First-principles data

Compound  System  Functional  Remark  Result
a free-standing (100) film of 16 cation layers cut from tetragonal (P42/nmc) HfO2  indexed on a 3.6 × 3.6 × 5.2 Å cell, bare  r2SCAN+rVV10  not checked against measurements  cation Bader charge averaged over cation layer 7 on both sides (layer 1 = outermost) 2.67 e; cation Bader charge averaged over cation layer 8 on both sides (layer 1 = outermost) 2.67 e
a free-standing (101) film of 8 cation layers cut from polar orthorhombic (Pca21) ZrO2  polar axis c, with 2 × (F⁻ added on the positive face and O replaced by F on the negative face) per 37 Å² cell  r2SCAN+rVV10  not checked against measurements  mean QTAIM charge of the cations in cation plane 7 from the surface at the positive end of the polarization 2.68 e; mean QTAIM charge of the cations in cation plane 8 from the surface at the positive end of the polarization 2.64 e
Pca2_1 Hf0.5Zr0.5O2 (101) slab in vacuum (8 cation layers)  polarization along c, alternating Hf and Zr planes, 3 O replaced by NH per 37 Å² cell on each surface  r2SCAN+rVV10  not checked against measurements; it may have no barrier to the lower form; only metastable  mean QTAIM charge of the cations in cation plane 7 from the surface at the positive end of the polarization 2.62 e; mean QTAIM charge of the cations in cation plane 8 from the surface at the positive end of the polarization 2.47 e